With transition-state theory on rev-vdW-DF2//r2SCAN+rVV10, we obtain for the reaction WCl5 → WCl4* + Cl* at a full inhibitor layer of aniline (bound by aniline → C6H6N* + ½ H2; 2.7 per nm²) on bare W(110) slab (1.48 nm² cell, gas at 10 Pa) (remark: not checked against measurements; may include the layer's own decomposition; other bonds change too; the adsorbed precursor is ionized, so this holds only at about one per cell; the product can fall back, so it assumes a further step that takes 1 s; with estimated vibrations) a log10 of the net rate per site in s⁻¹ at 250 °C, for this reaction in the absence of competing ones of 4.1. With transition-state theory on HSE06-D3(BJ)//r2SCAN+rVV10, we obtain for the reaction [C6H5O3P]H* + MoO2Cl2 → [C6H5O3P]MoO2Cl* + HCl at a full inhibitor layer of phenylphosphonic acid (bound by PhPO3H2 + OH* → PC6H6O3* + H2O; 3.4 per nm²), less one molecule per cell, on amorphous SiO2 with 4.1 OH per nm² (1.45 nm² cell, gas at 10 Pa) (remark: not checked against measurements; a chelated product may be lower; one patch of a glass that a learned potential made; the slab has a lower form; with estimated vibrations) a log10 of the net rate per site in s⁻¹ at 250 °C, for this reaction in the absence of competing ones of 2.2, a log10 of the net rate per site in s⁻¹ at 400 °C, for this reaction in the absence of competing ones of 2.1 and a log10 of the net rate per site in s⁻¹ at 550 °C, for this reaction in the absence of competing ones of 1.6. Calculations on the reaction [C5H4N]* + Mo(CO)6 → [C5H4N]Mo(CO)5* + CO at a full inhibitor layer of pyridine (bound by pyridine → C5H4N* + ½ H2; 4.5 per nm²), less one molecule per cell, on bare TiN(100) (1.78 nm² cell, gas at 10 Pa) with transition-state theory on r2SCAN+rVV10 (remark: not checked against measurements; from a constrained structure, not a true saddle; its electronic state is in doubt; the final products' energy is unknown; with estimated vibrations) yield a log10 of the net rate per site in s⁻¹ at 150 °C, for this reaction in the absence of competing ones of -44.2, a log10 of the net rate per site in s⁻¹ at 250 °C, for this reaction in the absence of competing ones of -36.1 and a log10 of the net rate per site in s⁻¹ at 350 °C, for this reaction in the absence of competing ones of -30.6. Calculations on the reaction N-H* + HfCl4 → N-HfCl3* + HCl on NH₂/H-terminated Si(100)-(2×1) (one of each per dimer, all NH₂ on the same side of the dimer row) (1.18 nm² cell, gas at 10 Pa) with transition-state theory on rev-vdW-DF2//r2SCAN+rVV10 (remark: this method missed its lab check on sticking probabilities; the adsorbed by-product has given its proton to another atom; with estimated vibrations) yield a log10 of the net rate per site in s⁻¹ at 150 °C, for this reaction in the absence of competing ones of -6.3, a log10 of the net rate per site in s⁻¹ at 250 °C, for this reaction in the absence of competing ones of -2.4, a log10 of the net rate per site in s⁻¹ at 350 °C, for this reaction in the absence of competing ones of -1.6 and a log10 of the net rate per site in s⁻¹ at 450 °C, for this reaction in the absence of competing ones of -1.1. With transition-state theory on optB88-vdW//r2SCAN+rVV10, we obtain for the reaction Ru(acac)2(CO)2 → Ru(acac)(CO)2* + acac* (Ru(acac)2(CO)2 = bis(acetylacetonato)dicarbonylruthenium) at a full inhibitor layer of butanethiol (bound by BuSH → C4H9S* + ½ H2; 5.7 per nm²) on bare Ru(0001) slab (1.57 nm² cell, gas at 10 Pa) (remark: not checked against measurements; a structure isn't fully relaxed; a surface atom is drawn up, over an unknown barrier; from a constrained structure, not a true saddle; the final products' energy is unknown; with estimated vibrations) a log10 of the net rate per site in s⁻¹ at 150 °C, for this reaction in the absence of competing ones of -84.7, a log10 of the net rate per site in s⁻¹ at 250 °C, for this reaction in the absence of competing ones of -69.2 and a log10 of the net rate per site in s⁻¹ at 350 °C, for this reaction in the absence of competing ones of -58.6. With transition-state theory on r2SCAN+rVV10, we obtain for the reaction MoO2(acac)* + H2 → MoHO2* + Hacac on amorphous Ta₂O₅ with 4.7 OH per nm² after the reaction O-H* + MoO₂(acac)2 → O-MoO₂(acac)* + Hacac (1.27 nm² cell, gas at 10 Pa) (remark: not checked against measurements; one patch of a glass that a learned potential made; the precursor's own reaction is doubtful; the reference surface relaxed to a lower form; the slab has a lower form) a log10 of the net rate per site in s⁻¹ at 150 °C, for this reaction in the absence of competing ones of -13.1, a log10 of the net rate per site in s⁻¹ at 250 °C, for this reaction in the absence of competing ones of -9.9, a log10 of the net rate per site in s⁻¹ at 350 °C, for this reaction in the absence of competing ones of -7.8 and a log10 of the net rate per site in s⁻¹ at 450 °C, for this reaction in the absence of competing ones of -6.3. With transition-state theory on HSE06-D3(BJ)//r2SCAN+rVV10, we obtain for the reaction O-H* + HfCp(NMe2)3 → O-Hf(C5H5)(NMe2)2* + HNMe2 (HfCp(NMe2)3 = (cyclopentadienyl)tris(dimethylamido)hafnium) at a full inhibitor layer of 1-octanethiol (bound by OctSH + OH* → C8H17S* + H2O; 4.2 per nm²), less one molecule per cell, on amorphous HfO₂ surface bearing 6.7 OH groups per nm² (1.19 nm² cell, gas at 10 Pa) (remark: not checked against measurements; a spectator ligand has slipped on or left its metal; a surface atom is drawn up, over an unknown barrier; from a constrained structure, not a true saddle; one patch of a glass that a learned potential made; the separated products may be too high; the top may be a constrained point on the way into the layer; with estimated vibrations) a log10 of the net rate per site in s⁻¹ at 150 °C, for this reaction in the absence of competing ones of -24.6, a log10 of the net rate per site in s⁻¹ at 250 °C, for this reaction in the absence of competing ones of -21.3 and a log10 of the net rate per site in s⁻¹ at 350 °C, for this reaction in the absence of competing ones of -19.0. Calculations on the reaction O-H* + Si3H8 → O-SiH(SiH3)2* + H2 on amorphous Al2O3 with 7.2 OH per nm² (1.11 nm² cell, gas at 10 Pa) with transition-state theory on optB88-vdW//r2SCAN+rVV10 (remark: r2SCAN+rVV10 missed its lab check on sticking probabilities; a higher saddle may lie on the way; an unconfirmed saddle; an upper limit; from a constrained structure, not a true saddle; includes a surface proton's move; one patch of a glass that a learned potential made; other bonds change too; the slab has a lower form) yield a log10 of the net rate per site in s⁻¹ at 150 °C, for this reaction in the absence of competing ones of -4.7, a log10 of the net rate per site in s⁻¹ at 250 °C, for this reaction in the absence of competing ones of -4.1, a log10 of the net rate per site in s⁻¹ at 350 °C, for this reaction in the absence of competing ones of -3.7 and a log10 of the net rate per site in s⁻¹ at 450 °C, for this reaction in the absence of competing ones of -3.4. With transition-state theory on optB88-vdW//r2SCAN+rVV10, we obtain for the reaction Mo(C6H6)(C6H5)* + H2 → Mo(C6H5)(H2)* + C6H6 (with the co-reactant's H-H bond parted) on Cu2O(100) with 5.6 bridging OH per nm² (a model of copper's native oxide), carrying the product of Mo(C6H6)2 → C12H11Mo* + H* (by C-H scission) (1.43 nm² cell, gas at 10 Pa) (remark: not checked against measurements; a higher saddle may lie on the way; a lower path may exist; an approximate top, which may be no true saddle; an unconfirmed saddle; the precursor's own reaction is doubtful; with estimated vibrations) a log10 of the net rate per site in s⁻¹ at 150 °C, for this reaction in the absence of competing ones of -12.2, a log10 of the net rate per site in s⁻¹ at 250 °C, for this reaction in the absence of competing ones of -9.2, a log10 of the net rate per site in s⁻¹ at 350 °C, for this reaction in the absence of competing ones of -7.0 and a log10 of the net rate per site in s⁻¹ at 450 °C, for this reaction in the absence of competing ones of -5.5. Calculations on the reaction C6H6N* + H2O → aniline + OH* at a full inhibitor layer of aniline (bound by aniline + OH* → C6H6N* + H2O; 3.8 per nm²) on model ruthenium native oxide, disordered RuO₂ on Ru(0001), OH density 3.8 per nm² (1.57 nm² cell, gas at 10 Pa) with transition-state theory on optB88-vdW//r2SCAN+rVV10 (remark: r2SCAN+rVV10 missed its lab check on layers' densities and losses; a higher saddle may lie on the way; an upper limit; its electronic state is in doubt; one patch of a glass that a learned potential made) yield a log10 of the net rate per site in s⁻¹ at 150 °C, for this reaction in the absence of competing ones of -5.5, a log10 of the net rate per site in s⁻¹ at 250 °C, for this reaction in the absence of competing ones of -3.2, a log10 of the net rate per site in s⁻¹ at 350 °C, for this reaction in the absence of competing ones of -2.0 and a log10 of the net rate per site in s⁻¹ at 450 °C, for this reaction in the absence of competing ones of -1.5. Calculations on the reaction HfCl4 → HfCl3* + Cl* at a full inhibitor layer of butanethiol (bound by BuSH → C4H9S* + ½ H2; 5.6 per nm²), less one molecule per cell, on bare Cu(110) slab (1.08 nm² cell, gas at 10 Pa) with transition-state theory on optB88-vdW//r2SCAN+rVV10 (remark: not checked against measurements; from a constrained structure, not a true saddle; the inhibitors move aside, over an unknown barrier; the top may be a constrained point on the way into the layer; with estimated vibrations) yield a log10 of the net rate per site in s⁻¹ at 150 °C, for this reaction in the absence of competing ones of -10.4, a log10 of the net rate per site in s⁻¹ at 250 °C, for this reaction in the absence of competing ones of -8.4 and a log10 of the net rate per site in s⁻¹ at 350 °C, for this reaction in the absence of competing ones of -7.1. Calculations on the reaction N-H* + HfCp(NMe2)3 → N-Hf(NMe2)3* + CpH (HfCp(NMe2)3 = (cyclopentadienyl)tris(dimethylamido)hafnium) on NH₂/NH-terminated amorphous Si₃N₄ (4.3 NH₂/nm², 4.3 NH/nm²) (1.16 nm² cell, gas at 10 Pa) with transition-state theory on r2SCAN+rVV10 (remark: this method missed its lab check on sticking probabilities; a lower, reacted state exists; crowded by its periodic images; its edge-sharing tetrahedra may be unusually reactive; one patch of a glass that a learned potential made; the slab has a lower form; with estimated vibrations) yield a log10 of the net rate per site in s⁻¹ at 150 °C, for this reaction in the absence of competing ones of -7.3, a log10 of the net rate per site in s⁻¹ at 250 °C, for this reaction in the absence of competing ones of -6.8, a log10 of the net rate per site in s⁻¹ at 350 °C, for this reaction in the absence of competing ones of -6.4 and a log10 of the net rate per site in s⁻¹ at 450 °C, for this reaction in the absence of competing ones of -6.0.